First-principles data

Calculations on O substituting for S in beta-HgS in F-43m (6.25% O) with r2SCANh yield a calculated occupied-unoccupied gap of 0.181 eV.
Calculations on Nb5Bi (100) in Cmmm, orthorhombic (9.2 Å thick layer) with HSE06 yield an electron work function of 4.4 eV.
Calculations on CaMgTe2Mo2O12 in P-4, tetragonal with LDA yield a calculated VBM–CBM gap of 3.0 eV.
With PBEsol, we obtain for LiNbO3-type LiTaO3 a C44 of 97.94 GPa, a ν_H of 0.219, a v_L (polycrystal) of 5.846 km/s, a transverse wave speed c_T in a polycrystalline solid of 3.507 km/s and a θ_D from elastic constants of 527.1 K. Measurements on it find a C44 of 94 GPa (single crystal, 298 K, constant field), a Poisson's ratio of 0.207 (trigonal, 298 K, Hill average of measured adiabatic single-crystal elastic constants), a longitudinal speed of sound of 6.19 km/s, a transverse speed of sound of 3.514 km/s (trigonal, 298 K, Hill average of single-crystal elastic constants) and a Debye temperature of 527.6 K (trigonal, 298 K, from elastic constants, Hill average of measured adiabatic single-crystal elastic constants).
With r2SCAN+SOC, we obtain for Ge substituting for Ga in Ti6ZnGa in Pm-3 (1 in 4) a ΔE_sub of -0.4 eV.
With PBEsol, we obtain for Fr3KBr2Cl2 in Cmmm, orthorhombic a conduction-band effective mass of 0.35 m₀.
With r²SCAN, we obtain for a neutral La-on-Zr antisite in LaZrAs in P4/nmm (24-atom cell, from the pure elements) a formation energy of 0.9 eV.
With PBEsol, we obtain for Sc2Cu4Ni2Ge in C2/m a calculated VBM–CBM gap of 0.0 eV.
With LDA, we obtain for ScAsSe (001) in Pnma, orthorhombic (18.1 Å thick layer) a CBM depth below vacuum of 4.8 eV.
With PBEsol, we obtain for RbTlIn2Cl4 in P2/m, monoclinic (remark: doubtful) a hole eff. mass (directional harmonic avg.) of 0.381 m₀.
With LDA, we obtain for a (100) film of InGaN2 (about 8 Å thick ({11-20} on the underlying hexagonal axes)) a CBM depth below vacuum of 5.1 eV.
With PBEsol, we obtain for Cu4Si2SeS5 in Cm, monoclinic a volume per atom of 18 Å3/atom.
With PBEsol, we obtain for a film, in (101) orientation, of LaY2Sc2 (thickness: approx. 12 Å, indexing: ordered cell, substitution: Hf for outermost Sc) a density of states within about 0.2 eV of the Fermi energy of 1.693 states/eV per atom.
With PBEsol+D3(BJ), we obtain for Ca2BiO4 in Fd-3m, cubic a density of states within about 0.4 eV of the Fermi energy of 0.347 states/eV per atom.
Calculations on an As atom occupying a S lattice site (AsS) (site 3 of 4) in Sn5S8Se2 in P-3m1, trigonal (1 of 24 replaced) with r2SCAN+D3(BJ) yield a total magnetic moment per cell of 1 μ_B and a largest on-site spin moment of 0.392 μ_B.
With HSE06, we obtain for the neutral La self-interstitial (La_i) in LaY4 in R-3m, rhombohedral (supercell of 35 atoms) a density of states within about 0.4 eV of the Fermi energy of 1.219 states/eV per atom.
With HSEsol, we obtain for a Sb atom occupying a Pb lattice site (SbPb) in La5Pb3S in P63/mcm, hexagonal (1 of 12 replaced) a density of states within about 0.4 eV of the Fermi energy of 0.532 states/eV per atom.
Calculations on In3PAs2 (100) in I-4m2, tetragonal (6.4 Å thick layer) with PET-MAD-S 1.6+D3(BJ) (machine-learned potential) yield a γ_surf of 0.8 J m-2.
Calculations on Ga2SiGeO6 in P31m with TASK yield a conduction-band effective mass of 0.34 m₀.
Calculations on an Ag atom occupying a Zn lattice site (AgZn) (next to 4 Mn and 8 Zn) in MnAuZn6 in P4/mmm, tetragonal (16.7% Ag-doped) with MS-B86bl yield a density of states within about 0.4 eV of the Fermi energy of 0.326 states/eV per atom, a degree of spin polarisation around E_F of -28.70 %, a total magnetic moment per cell of 3.726 μ_B and a largest on-site spin moment of 3.751 μ_B.
With rev-vdW-DF2, we obtain for a neutral O vacancy in Ba2YbReO6 in Fm-3m (40-atom cell, from the pure elements) (remark: doubtful: it includes the strain energy of another functional's geometry) a formation energy of 6.0 eV.
Calculations on PdCo3SiGe3 (010) in Cm, monoclinic (5.4 Å thick layer) with PBEsol yield a density of states within about 0.2 eV of the Fermi energy of 0.622 states/eV per atom.
Calculations on ScAuSnS4 in Imma, orthorhombic with MACE-MPA-0+D3(BJ) (machine-learned potential) yield a Hill shear modulus of 18.21 GPa, a VRH Young's modulus of 51.26 GPa, an ω_max(Γ) of the simulation cell of 365.8 cm^-1, a ν_H of 0.407, a v_L (polycrystal) of 4.647 km/s and a transverse wave speed c_T in a polycrystalline solid of 1.839 km/s.
Calculations on a neutral Cs vacancy defect (VCs) (11-fold site) in Cs2Sb in Pnma, orthorhombic (Cs-rich case, periodic cell with 48 atoms) with r²SCAN yield a formation energy of 1.1 eV.
Calculations on a Sn atom occupying a Sc lattice site (SnSc) (15-fold site) in Sc5Si3 in P63/mcm, hexagonal (1 of 20 replaced) with HSE06 yield a density of states within about 0.4 eV of the Fermi energy of 0.436 states/eV per atom.
With r²SCAN, we obtain for MnFePd2PtNi3 in Pmmm, orthorhombic (remark: doubtful: it includes the strain energy of another functional's geometry) a mixing energy relative to MnFePt3Ni3 and MnFePd3Ni3 in the Pmmm structure of 9.220 meV per atom.
With vdW-DF-cx, we obtain for a neutral Mn vacancy in CrMn2Ga in Fm-3m (32-atom cell, from the pure elements) (remark: doubtful: it includes the strain energy of another functional's geometry) a formation energy of 1.0 eV.
With PBEsol, we obtain for the (010) surface of Mg3IrCu in Cmcm (16.4 Å film) a γ_surf of 0.6 J m-2.
Calculations on a Cu atom occupying a Ni lattice site (CuNi) in Y2NiZn in Fm-3m, cubic (12.5% Cu-doped) with vdW-DF2 yield a density of states within about 0.4 eV of the Fermi energy of 0.824 states/eV per atom.
Calculations on Y3AsS2 (10-10) in P-3m1, trigonal (13.6 Å thick layer) with PBEsol yield a density of states within about 0.2 eV of the Fermi energy of 0.427 states/eV per atom.
With PET-MAD-S 1.6 (machine-learned potential), we obtain for InGa4P4As (010) in Cm, monoclinic (5.9 Å thick layer) a γ_surf of 0.8 J m-2.
With PBEsol+DMFT, we obtain for the (010) surface of CoNi2 in C2/c (11.0 Å film) a largest persistent d-electron local moment in the paramagnet of 1.738 μ_B and a largest unscreened (instantaneous) d-shell local moment of 1.903 μ_B.